Within r2SCAN meta-GGA, the neutral iridium vacancy in Ir$_{13}$Al$_{12}$Si$_{16}$ in Pm$\bar{3}$m is found to have a net magnetic moment of the vacancy supercell relative to the pristine supercell of 0.00 μ_B. The neutral nitrogen vacancy in Mn$_3$Hf$_2$N$_5$ in R$\bar{3}$m was studied in r2SCAN meta-GGA, where its net magnetic moment of the vacancy supercell relative to the pristine supercell equals 0.03 μ_B. Within r2SCAN+U, the neutral oxygen vacancy in La$_2$NiHfO$_6$ in P2$_1$/c is found to have a net magnetic moment of the vacancy supercell relative to the pristine supercell of 0.00 μ_B. Within r2SCAN+U, the neutral oxygen vacancy in NaBaLaWO$_6$ in P2$_1$ is found to have a net magnetic moment of the vacancy supercell relative to the pristine supercell of 2 μ_B.